Simulation summary

La3Au2Ga4 [C2/m]; DFT-r2SCAN; ρ × λ (worst axis) 40.3 ×10⁻¹⁶ Ω m²
tetragonal CsSrBr₂Cl [P4/mbm, no. 127]; r²SCAN+rVV10 shifted to the HSE06 gap; n⊥c (λ = 589 nm) 1.69; c-axis refractive index at 589 nm 1.68
monoclinic La₆Pt₅Au [C2/m, no. 12]; DFT-r2SCAN; La 5d contribution to N(EF) in states per eV per La atom 0.55; La 4f contribution to N(EF) in states per eV per La atom 0.080; Pt 5d contribution to N(EF) in states per eV per Pt atom 0.055; Au 5d contribution to N(EF) in states per eV per Au atom 0.023
β-ZnB₄O₇; DFT-r2SCAN; hole effective mass along the b axis 1.2 m_0; hole eff. mass (c direction) 1.6 m_0; a-axis hole effective mass 2.2 m_0
Na3Pu3VS8 [R-3m]; DFT-r2SCAN; average atomic basin volume of sodium from Bader analysis 9.4 Å^3; average atomic basin volume of plutonium from Bader analysis 19.9 Å^3; average atomic basin volume of vanadium from Bader analysis 10.3 Å^3; average atomic basin volume of sulfur from Bader analysis 31.9 Å^3
orthorhombic KPdPuS₃ [Cmcm, no. 63]; DFT-HSE06; calculated Eg (direct) 1.19 eV
rhombohedral Ca₂Mg₃Ga [R3̄m, no. 166]; DFT-r2SCAN; principal component of the electric field gradient at the calcium site -1.14 ×10²¹ V/m²; EFG asymmetry parameter η at the Ca site 0.00; abs(CQ) for Ca 1.12 MHz; Ca NQR frequency ν_NQR (highest line) 0.241 MHz; principal component of the electric field gradient at the magnesium site -0.38 ×10²¹ V/m²; EFG asymmetry parameter η at the Mg site 0.42
ZnCoF5 [C2/c]; r²SCAN+U (remark: elastically unstable); elastic stiffness constant C11 168 GPa; elastic stiffness constant C12 30.1 GPa; elastic stiffness constant C13 62.7 GPa; elastic stiffness constant C22 162 GPa; elastic stiffness constant C23 62.7 GPa; elastic stiffness constant C33 140 GPa
hexagonal Ti₄GeN₂S [P6̄m2, no. 187]; DFT-r2SCAN; g(EF) 0.56 per eV per atom
monoclinic Ba₅RhAu [C2/c, no. 15]; DFT-r2SCAN; g(EF) 0.53 per eV per atom
trigonal VMoTeSe₃ [P3m1, no. 156]; r²SCAN+rVV10; Js 0.090 T; degree of spin polarisation at the Fermi energy 64 %
tetragonal SrMg₂InSn [I4mm, no. 107]; DFT-r2SCAN; absorption cross section per particle volume (C_abs/V) for a small sphere immersed in water, 400 to 700 nm 15 μm²/μm³; absorption cross section per particle volume (C_abs/V) for a small sphere immersed in water, 700 to 1350 nm 6.5 μm²/μm³
hexagonal ScAl₂ [P6₃/mmc, no. 194]; DFT-r2SCAN; g(EF) 0.56 per eV per atom
hexagonal Ni₃GaTe₂ [P6₃/mmc, no. 194]; r²SCAN+rVV10; ρ × λ (worst axis) 77.1 ×10⁻¹⁶ Ω m²
orthorhombic Cs₂CoCrS₄ [Fddd, no. 70]; r²SCAN+rVV10; average atomic basin volume of cesium from Bader analysis 37.2 Å^3; average atomic basin volume of cobalt from Bader analysis 12.4 Å^3; average atomic basin volume of chromium from Bader analysis 10.3 Å^3; average atomic basin volume of sulfur from Bader analysis 32.2 Å^3
La2Ni3Ga [Fmmm]; DFT-r2SCAN; formation energy -0.4 eV per atom
trigonal KCaTbBr₆ [P3̄1c, no. 163]; r²SCAN+rVV10; Bader partial charge averaged over K sites 0.86 e; Bader partial charge averaged over Ca sites 1.56 e; Bader partial charge averaged over Tb sites 2.04 e; Bader partial charge averaged over Br sites -0.74 e
orthorhombic TaVMn₂ [Pmma, no. 51]; DFT-r2SCAN; Ta 5d PDOS per atom integrated over occupied states 4.1; tantalum 5d band centre (filled states only, Fermi level at zero) -2.96 eV; V 3d PDOS per atom integrated over occupied states 3.9; vanadium 3d band centre (filled states only, Fermi level at zero) -2.19 eV; Mn 3d PDOS per atom integrated over occupied states 5.9; manganese 3d band centre (filled states only, Fermi level at zero) -2.31 eV
triclinic C₁₆H₂₈N₆O₁₈P₄Zn₂ [P1̄, no. 2]; r²SCAN+rVV10; B/G ratio 2.37; longitudinal wave velocity 4.78 km/s; sound velocity vT (shear mode) 2.48 km/s; average elastic wave velocity vm 2.78 km/s; θD 395 K; minimum lattice thermal conductivity 1.2 W/(m K)
BaTiS3 [Pnma]; DFT-r2SCAN; nearest-neighbour Ti–S distance 2.42 Å; nearest-neighbour Ba–S distance 3.15 Å
orthorhombic Ra₂SrCl₆ [Immm, no. 71]; r²SCAN+rVV10; calculated Eg (direct) 5.72 eV; calculated energy gap including spin-orbit interaction 5.64 eV
monoclinic Sr₂InSbO₆ [C2/m, no. 12], antimony-121 Mössbauer spectra; DFT-r2SCAN; Sb isomer shift relative to InSb 8.42 mm/s; Sb Mössbauer quadrupole coupling constant e²qQ -0.32 mm/s; principal component of the electric field gradient at the antimony site 0.74 ×10²¹ V/m²; EFG asymmetry parameter η at the Sb site 0.74
monoclinic Na₄InNp₃N₈ [C2/m, no. 12]; DFT-r2SCAN; Js 0.10 T; degree of spin polarisation at the Fermi energy 100 %
monoclinic NaScCrCl₆ [C2/c, no. 15]; r²SCAN+U+rVV10; Sc 3d PDOS per atom integrated over occupied states 1.5; Cr 3d PDOS per atom integrated over occupied states 4.6; occupied Cr 3d band center relative to the valence band maximum -2.05 eV; Cl 3p PDOS per atom integrated over occupied states 5.5; occupied Cl 3p band center relative to the valence band maximum -3.87 eV